{"compound": "Y₆PS₅", "space_group": "#12", "method": "r2SCAN", "shear modulus [GPa]": 53.1, "Young's modulus E [GPa]": 134, "negative ratio of transverse to axial strain": 0.26, "density [g/cm3]": 4.68, "bulk modulus [GPa]": 94.9, "universal elastic anisotropy (A_U)": 1.6}
{"compound": "BaAgBi", "space_group": "#187", "method": "r2SCAN+rVV10", "number of electrons in occupied 5p states per Ba atom": 6.0, "centre of gravity of the occupied Ba 5p states with respect to the Fermi energy [eV]": -14.25, "number of electrons in occupied 4d states per Ag atom": 9.9, "centre of gravity of the occupied Ag 4d states with respect to the Fermi energy [eV]": -5.14, "number of electrons in occupied 6s states per Bi atom": 1.8, "centre of gravity of the occupied Bi 6s states with respect to the Fermi energy [eV]": -10.92}
{"compound": "C₅H₆ClN₃O", "space_group": "#62", "method": "r2SCAN+rVV10", "electron band mass [m_e]": 5.80}
{"compound": "C16H13ClO3", "space_group": "P-1", "method": "r2SCAN+rVV10", "computed lowest direct bandgap [eV]": 2.57}
{"compound": "NaCaMn2(HPO4)2(PO4)", "space_group": "C2/c", "method": "r2SCAN+U", "stiffness coefficient c46 [GPa]": 8.9}
{"compound": "Hf₆MoZn₅", "space_group": "#65", "method": "r2SCAN", "DOS at the Fermi level [per eV per atom]": 0.63}
{"compound": "RhPt₄In", "space_group": "#12", "method": "r2SCAN", "DOS at the Fermi level [per eV per atom]": 1.06}
{"compound": "Ca3Si4", "space_group": "P63/m", "method": "r2SCAN", "E(VB) − E(VB−1) [eV]": 0.05}
{"compound": "steedeite (NaMn₂H₂Si₃BO₁₁)", "method": "r2SCAN+U", "electron band mass [m_e]": 0.48}
{"compound": "C11H11CdN3O8", "space_group": "P-1", "method": "r2SCAN+rVV10", "average Bader volume of Cd [Å3]": 15.0, "average Bader volume of C [Å3]": 9.3, "average Bader volume of O [Å3]": 16.2, "average Bader volume of N [Å3]": 11.4, "average Bader volume of H [Å3]": 4.1}
{"compound": "V₅Si₃B", "space_group": "#193", "method": "r2SCAN", "worst-axis resistivity scaling figure of merit ρ_0 × λ [×10⁻¹⁶ Ω m²]": 17.8}
{"compound": "Ag₂F₅", "space_group": "#12", "method": "r2SCAN shifted to the HSE06 gap", "computed absorption onset relative to the band gap [eV]": 0.05, "absorption threshold for vertical transitions at α = 10 μm⁻¹ [eV]": 1.81, "optical absorption coefficient for vertical transitions at a wavelength of 589 nm [per μm]": 34, "η_max of an ideal 0.5 μm thick solar cell (direct transitions only) [%]": 26.6}
{"compound": "CaRhIrGa₂", "space_group": "#119", "method": "r2SCAN", "electric field gradient (EFG) V_zz at calcium nuclei [×10²¹ V/m²]": -3.27, "Ca-site field-gradient asymmetry parameter": 0.00, "magnitude of the Ca quadrupole coupling constant [MHz]": 3.23, "highest Ca NQR frequency [MHz]": 0.692, "electric field gradient (EFG) V_zz at rhodium nuclei [×10²¹ V/m²]": 7.29, "Rh-site field-gradient asymmetry parameter": 0.00}
{"compound": "NaAc₂InTe₄", "space_group": "#10", "method": "r2SCAN+rVV10", "electric field gradient (EFG) V_zz at sodium nuclei [×10²¹ V/m²]": 0.035, "Na-site field-gradient asymmetry parameter": 0.53, "magnitude of the Na quadrupole coupling constant [MHz]": 0.087, "highest Na NQR frequency [MHz]": 0.045, "electric field gradient (EFG) V_zz at indium nuclei [×10²¹ V/m²]": 0.099, "In-site field-gradient asymmetry parameter": 0.24}
{"compound": "Sc₂CuAl₃", "space_group": "#25", "method": "r2SCAN", "DOS at the Fermi level [per eV per atom]": 0.59}
{"compound": "Ba₂ZnO₃", "space_group": "#15", "method": "r2SCAN with spin–orbit coupling", "VB spin splitting [meV]": 0.00, "valence-band spin-splitting strength α_v [eV Å]": 0.00, "conduction-band spin splitting [meV]": 0.00, "spin-splitting strength α in the conduction band [eV Å]": 0.00}
{"compound": "C₉H₇I₂Mo", "space_group": "#2", "method": "r2SCAN+rVV10", "shear modulus [GPa]": 6.4, "Young's modulus E [GPa]": 16.2, "negative ratio of transverse to axial strain": 0.26, "density [g/cm3]": 3.11, "bulk modulus [GPa]": 10.7, "universal elastic anisotropy (A_U)": 1.7}
{"compound": "AuSn4Se2S", "space_group": "P2/m", "method": "r2SCAN+rVV10", "interband contribution to ε_2 at 3 eV": 15, "interband contribution to ε_2 at 5 eV": 5.4}
{"compound": "Sc₁₂Cu₅Bi", "space_group": "#71", "method": "r2SCAN", "worst-axis resistivity scaling figure of merit ρ_0 × λ [×10⁻¹⁶ Ω m²]": 60.6, "degree of spin polarization of the current [%]": 11}
{"compound": "Ba₂Co₃N₂", "space_group": "#64", "method": "r2SCAN", "hole mass along the a-axis [m_e]": 0.44, "hole effective mass along [001] [m_e]": 0.66, "m_h* (∥ b) [m_e]": 2.6}
{"compound": "C4H10O3S", "space_group": "P21/c", "method": "r2SCAN+rVV10", "average C Bader charge [e]": 0.19, "average H Bader charge [e]": 0.18, "average O Bader charge [e]": -1.25, "average S Bader charge [e]": 1.22}
{"compound": "CsCu(SO4)2", "space_group": "P-1", "method": "r2SCAN", "computed E_gap [eV]": 1.14}
{"compound": "Sr₂GeO₄ (strontium orthogermanate)", "space_group": "#62", "method": "r2SCAN", "electron band mass [m_e]": 0.42}
{"compound": "GdN", "space_group": "Fm-3m", "method": "r2SCAN", "lightness in the CIE L*a*b* color space": 59, "color coordinate a*": 0.00, "colour coordinate b*": 2, "chroma C*": 2}
{"compound": "(N2H6)Br2·2H2O", "space_group": "P21/c", "method": "r2SCAN+rVV10 shifted to the HSE06 gap", "absorption threshold for vertical transitions at α = 1 μm⁻¹ [eV]": 5.87, "computed absorption onset relative to the band gap [eV]": 0.02, "absorption threshold for vertical transitions at α = 10 μm⁻¹ [eV]": 6.29, "optical absorption coefficient for vertical transitions at a wavelength of 589 nm [per μm]": 0.00, "η_max of an ideal 0.5 μm thick solar cell (direct transitions only) [%]": 0.0}
{"compound": "Sc6RuPt5", "space_group": "Cmmm", "method": "r2SCAN", "number of electrons in occupied 3d states per Sc atom": 1.8, "centre of gravity of the occupied Sc 3d states with respect to the Fermi energy [eV]": -3.02, "number of electrons in occupied 4d states per Ru atom": 7.6, "centre of gravity of the occupied Ru 4d states with respect to the Fermi energy [eV]": -2.23, "number of electrons in occupied 5d states per Pt atom": 9.0, "centre of gravity of the occupied Pt 5d states with respect to the Fermi energy [eV]": -3.94}
{"compound": "C32H26F10N2O4", "space_group": "P-1", "method": "r2SCAN+rVV10", "distance between the nearest hydrogen and oxygen atoms [Å]": 1.00, "distance between the nearest hydrogen and nitrogen atoms [Å]": 1.02, "distance between the nearest carbon and hydrogen atoms [Å]": 1.08, "distance between the nearest carbon and oxygen atoms [Å]": 1.24, "distance between the nearest carbon and fluorine atoms [Å]": 1.33, "d_NN(C–C) [Å]": 1.38}
{"compound": "monoclinic scandium sesquioxide", "method": "r2SCAN", "stiffness coefficient c11 [GPa]": 249, "stiffness coefficient c12 [GPa]": 142, "stiffness coefficient c13 [GPa]": 132, "stiffness coefficient c22 [GPa]": 341, "stiffness coefficient c23 [GPa]": 103, "stiffness coefficient c33 [GPa]": 376}
{"compound": "NiS2O6", "space_group": "R3", "method": "r2SCAN+U+rVV10", "band-gap shift per unit pressure [meV/GPa]": -4.4, "computed ∂E_g/∂(ln V) [eV]": 0.11, "computed direct band gap deformation potential ∂E_g,dir/∂ln V [eV]": -0.14, "volume scaling exponent of the magnetic moment": -0.02, "bulk modulus [GPa]": 24.9}
{"compound": "Hg₂V₃Cl₈", "space_group": "#12", "method": "r2SCAN+U+rVV10", "ΔE_f [eV/atom]": -1.22}
{"compound": "ordered Hf₀.₇₅Ti₀.₂₅Zn₂", "space_group": "#156", "method": "r2SCAN", "size of the spin moment per titanium atom with spin-orbit interaction included [μB]": 1.43}
{"compound": "Y2Ir3Ge", "space_group": "R-3m", "method": "r2SCAN", "ħω_p (intraband, unscreened) [eV]": 4.38, "minimum Drude plasma frequency over polarization directions [eV]": 3.68, "lowest plasmon excitation energy [eV]": 14.20, "solar-weighted absorptance of an optically thick sample [%]": 39, "fraction of daylight transmitted by a 10-nm-thick film [%]": 21, "spectral width of the indefinite-permittivity range [eV]": 0.00}